Calculated properties

Hg-1223 (Hg-1223); r²SCAN+U; avg. Bader charge (Ba): 1.55 e; avg. Bader charge (Ca): 1.58 e; avg. Bader charge (Cu): 1.04 e; avg. Bader charge (Hg): 0.68 e; avg. Bader charge (O): -1.26 e
K₈Bi₂Te in #71; r²SCAN+rVV10; avg. Bader charge (K): 0.71 e; avg. Bader charge (Bi): -2.06 e; avg. Bader charge (Te): -1.59 e